DFT results

Within AM05, In$_2$Ga$_2$P$_3$Bi (No. 160) is found to have a density of electronic states g(E) within roughly 0.2 eV on either side of the Fermi level of 0.076 states/eV per atom.